Computed values

With PBEsol, harmonic, we obtain for orthorhombic Cu₄KSe₄ (space group #65) (element: Cu) a minimum PBEsol ω_opt at Γ (< 0 if imaginary) of 53 1/cm, a highest zone-centre vibrational frequency in PBEsol neglecting LO–TO splitting of 231 1/cm, a lowest phonon frequency at cell-doubling q-points (PBEsol, negative if imaginary) of 18 1/cm, a PBEsol frequency of the most unstable phonon mode (negative, or 0 if no mode is unstable) of 0 1/cm, a maximum phonon frequency (PBEsol) of 231 1/cm and a mean vibrational frequency calculated with the PBEsol functional of 133 1/cm. Calculations on tetragonal NiMnNdGe₂ (space group #131) with DFT (r2SCAN) yield a V/N of 17.7 A^3/atom. With r2SCAN+U, we obtain for MnFe2TcO6 (space group Pc) a D_calc of 5.63 g/cm3 and a ΔE vs. competing phases of 31 meV atom⁻¹. With r2SCAN linear response, Monte Carlo, we obtain for rhombohedral TiTeI (space group #160) a Néel point calculated by the linear-response method of 33 K. With DFT-PBEsol, we obtain for rhombohedral UTl₆O₁₂ (space group #148) a V/N of 14.2 A^3/atom. Calculations on Na6(SO4)2ClF (space group Fm-3m) with hybrid DFT (HSE06) yield a calculated energy band gap of 6.63 eV. With DFT-PBE, we obtain for monoclinic Cr₂ZrH (space group #12) a compression modulus of 171 GPa. With r2SCAN+rVV10, we obtain for tetragonal AuKTe₂ (space group #127) (no spin) a formation energy per atom of -0.58 eV/atom.